amorphous InGaZnO4 of low density (4.75 g/cm³), O atom (bonded to 2 Ga and 1 Zn; 3.16 Å from the defect) at an O vacancy holding one H (charge -1; as H on metal; the missing O was bonded to 2 In and 1 Ga; nearest metals Ga at 1.9 Å, In at 2.0 Å, In at 2.2 Å, Zn at 3.3 Å and Zn at 3.4 Å) by HSE06 on r2SCAN geometries (remark: such values missed their lab check; a learned potential made the glass; the structure isn't a minimum in HSE06; metals trap two of the electrons, and in HSE06 such forms are almost never as stable as charge +1) -> electric quadrupole coupling constant C_Q of the O-17 nucleus 6.05 MHz